DFT results

* reaction Mo((CH3)3CN)* → Mo* + (CH3)3CN* on Mo(110) precovered with 10.7 O per nm², surface cell area 1.12 nm²: harmonic transition-state theory on rev-vdW-DF2 (remark: this method missed its lab check on clean surfaces' barriers; the layer has a lower arrangement that the search missed; the layer rearranges into a higher form than its reference, and a lower one may exist; no saddle, and the path may rise further) log10(k_rev/s⁻¹) at 300 °C, per site at unit coverages 5.6
* reaction Al(hfac)(CH3)2* → Al(hfac)(CH3)* + CH3* on Ru(0001), hfac: hexafluoroacetylacetonate: harmonic transition-state theory on RPBE//rev-vdW-DF2 log10(k_rev/s⁻¹) at 300 °C, per site at unit coverages 3.9, log10 of the reaction probability per gas-surface collision at 300 °C -10.3
* the reaction cyclo[CH(SiI2)CHCHCHCH]* → (Cp)* + SiI2* on Si-terminated C54-TiSi2(111): harmonic transition-state theory on RPBE//rev-vdW-DF2 (remark: the surface itself rearranges) log10(k_rev/s⁻¹) at 300 °C, per site at unit coverages 6.1
* reaction Mo((CH3)3CN)2(N(CH3)2)2* → Mo(CH3C(CH2)(CH3)N)((CH3)3CN)(N(CH3)2)2* + H* on Si-terminated hexagonal MoSi2(10-11): harmonic transition-state theory on RPBE//rev-vdW-DF2 (remark: a lower path, on which other bonds change too, may exist) log10(k_rev/s⁻¹) at 300 °C, per site at unit coverages -3.9, log10 of the reaction probability per gas-surface collision at 300 °C -37.6